First-principles data

## a free-standing (111) film of 5 cation layers cut from polar orthorhombic (Pca21) HfO2, polar axis c, with 2 × (O replaced by 2 F) on each face per 45 Å² cell
r2SCAN+rVV10 results
remark: not checked against measurements; it may have no barrier to the lower form; only metastable
mean bond length of F bound to 3 cations (inside the film): 2.29 Å
mean Bader charge of F bound to 3 cations (inside the film): -0.80 e